C$_8$H$_{24}$O$_4$P$_2$S (P4$_2$/nmc) by r²SCAN+rVV10 => 2p orbital population per O atom (occupied states) 5.0, occupied O 2p band center relative to the valence band maximum -2.16 eV, 3p orbital population per S atom (occupied states) 1.2, occupied S 3p band center relative to the valence band maximum -5.40 eV
CuPaSn$_2$S$_5$ (Cmc2$_1$) by r²SCAN+rVV10 => 3d orbital population per Cu atom (occupied states) 9.6, occupied Cu 3d band center relative to the valence band maximum -2.32 eV, 6d orbital population per Pa atom (occupied states) 2.8, 5f orbital population per Pa atom (occupied states) 1.7, occupied Pa 5f band center relative to the valence band maximum -2.24 eV, 5s orbital population per Sn atom (occupied states) 1.8
IrSiTe (P21/c) by r²SCAN => 5p orbital population per Te atom (occupied states) 4.0, occupied Te 5p band center relative to the valence band maximum -3.61 eV
Ba$_2$CdAl$_7$ (P$\bar{4}$m2) by r²SCAN => 5p orbital population per Ba atom (occupied states) 5.9, DOS-weighted average of E − E$_F$ over occupied Ba 5p states -13.54 eV, 4d orbital population per Cd atom (occupied states) 9.9, DOS-weighted average of E − E$_F$ over occupied Cd 4d states -9.20 eV, 3p orbital population per Al atom (occupied states) 2.5, DOS-weighted average of E − E$_F$ over occupied Al 3p states -2.71 eV
KGa (Pnma) by r²SCAN => 3p orbital population per K atom (occupied states) 6.0, DOS-weighted average of E − E$_F$ over occupied K 3p states -15.54 eV, 4s orbital population per Ga atom (occupied states) 1.2, DOS-weighted average of E − E$_F$ over occupied Ga 4s states -6.26 eV, 4p orbital population per Ga atom (occupied states) 2.5, DOS-weighted average of E − E$_F$ over occupied Ga 4p states -1.86 eV
C$_{18}$H$_{18}$N$_4$O$_4$ (P$\bar{1}$) by r²SCAN+rVV10 => 2p orbital population per N atom (occupied states) 2.7, occupied N 2p band center relative to the valence band maximum -4.48 eV
HoMoO4Cl (C2/m, No. 12) by r²SCAN => 5d orbital population per Ho atom (occupied states) 1.2, occupied Ho 5d band center relative to the valence band maximum -3.23 eV, 4d orbital population per Mo atom (occupied states) 3.4, occupied Mo 4d band center relative to the valence band maximum -4.66 eV, 2p orbital population per O atom (occupied states) 4.7, occupied O 2p band center relative to the valence band maximum -2.97 eV
EuCrPoO$_6$ (P$\bar{3}$1c) by r²SCAN => 6p orbital population per Po atom (occupied states) 1.3, DOS-weighted average of E − E$_F$ over occupied Po 6p states -5.81 eV, 2p orbital population per O atom (occupied states) 4.9, DOS-weighted average of E − E$_F$ over occupied O 2p states -3.33 eV
Ge$_3$Si$_{13}$ (P1) by r²SCAN => 4s orbital population per Ge atom (occupied states) 1.3, occupied Ge 4s band center relative to the valence band maximum -9.29 eV, 4p orbital population per Ge atom (occupied states) 2.8, occupied Ge 4p band center relative to the valence band maximum -3.56 eV, 3p orbital population per Si atom (occupied states) 2.8, occupied Si 3p band center relative to the valence band maximum -3.74 eV
YPd$_4$P$_2$ (Cmmm) by r²SCAN => 4d orbital population per Y atom (occupied states) 2.0, DOS-weighted average of E − E$_F$ over occupied Y 4d states -3.45 eV, 4d orbital population per Pd atom (occupied states) 9.3, DOS-weighted average of E − E$_F$ over occupied Pd 4d states -3.40 eV, 3p orbital population per P atom (occupied states) 3.6, DOS-weighted average of E − E$_F$ over occupied P 3p states -5.21 eV
Ca$_3$AgSn$_3$ (C2/m) by r²SCAN => 4d orbital population per Ag atom (occupied states) 9.8, DOS-weighted average of E − E$_F$ over occupied Ag 4d states -5.10 eV, 5s orbital population per Sn atom (occupied states) 1.6, DOS-weighted average of E − E$_F$ over occupied Sn 5s states -7.35 eV, 5p orbital population per Sn atom (occupied states) 3.7, DOS-weighted average of E − E$_F$ over occupied Sn 5p states -2.07 eV
CoPtSbO6 (P-31c) by r²SCAN+U => 5p orbital population per Sb atom (occupied states) 1.0, DOS-weighted average of E − E$_F$ over occupied Sb 5p states -5.40 eV, 2p orbital population per O atom (occupied states) 4.9, DOS-weighted average of E − E$_F$ over occupied O 2p states -3.49 eV